Simulation summary

diffusion of subsurface N toward the Ru(10-10) surface (1.4 N atoms/nm², from its most stable site 2.15 to 4.3 Å deep to that up to 2.15 Å deep) was studied in BEEF-vdW on rescaled rev-vdW-DF2 geometries, where its overall barrier (without zero-point energy) equals 1.17 eV.
The etch step (*Si)3Si• + CCl4(g) → (*Si)3SiCl + CCl3(g) (the dangling bond taking Cl from CCl4) on F-terminated Si(111) with one F per top-layer Si atom (1.15 nm² cell) was studied in HSE06-D3(BJ)//r²SCAN+rVV10 with a ωB97M-V cluster correction (remark: r2SCAN+rVV10 missed its lab check on barriers; no saddle was found; semilocal DFT tends to lower or remove radicals' barriers; the barrier from the intact adsorbed state is unknown), where its overall barrier (largest rise from any state to a later one, desorption included) equals 0.28 eV.